First-principles data

We ran PBEsol on a 2-atom nickel nucleus on clean θ-TaN(0001) (Ta-terminated) (lowest-energy flat-lying configuration) and found that its shortest Ni-Ni distance within the cluster is 2.79 Å, its shortest distance to a surface Ta atom is 2.44 Å, its net Bader charge on the cluster is -1.09 e, its net Hirshfeld spin moment on the cluster is 0.0 μB and its adhesion energy against the free cluster frozen in this shape (positive if bound) is 9.50 eV.
We ran r2SCAN on HSE06 geometries on a vacancy of C in C [Fd-3m] (charge +1, spin 1/2, about C2v symmetry, nucleus: C with 4 C at 1.50 to 1.56 Å, 1.5 Å from the atom with the most spin, mean of 4 alike) (remark: in a test radical the isotropic part was over 25% off the all-electron value) and found that its isotropic ¹³C hyperfine coupling a is -15.7 MHz and its axial ¹³C hyperfine coupling b (A∥ = a + 2b) is 1.33 MHz.
We ran B2GP-PLYP-D3(BJ)//ωB97X-D3(BJ) on the ionizing collision of an electron with a free HfCl3(NCO) molecule producing HfCl2(NCO) + Cl⁺ + 2e (remark: not checked against measurements) and found that its thermochemical threshold energy at 0 K is 18.19 eV.
We ran HSE06 on r2SCAN geometries on an O atom (bonded to 2 In and 2 Zn; 3.18 Å from the defect) at an O vacancy (charge +2; the missing O was bonded to 2 In, 1 Ga and 1 Zn; nearest metals Zn at 1.8 Å, Ga at 2.5 Å, In at 2.6 Å, In at 2.7 Å and Zn at 3.5 Å) in amorphous oxide with a metal composition of In:Ga:Zn = 4:2:3 (remark: such values missed their lab check; a learned potential made the glass; the structure isn't a minimum in HSE06) and found that its quadrupole coupling C_Q of ¹⁷O is -4.40 MHz.